Compound, Space group, Case, Theory, Remark, Defect formation enthalpy ΔH_f [eV]
hexagonal CuNi6Ge, P-6m2, "neutral nickel monovacancy (site 2 of 2), supercell size: 24 atoms, reference: pure elements", N12, doubtful: it includes the strain energy of another functional's geometry, 1.38